First-principles data

Q: What does HSE give for Bi$_{4}$O$_{4}$SeTe (Cmmm, #65)?
A: The calculated electronic band gap is 0.75 eV.

Task: estimate the TPSS result for Ni2Ga2Al (P-3m1).
Answer: calculated electronic band gap 0.00 eV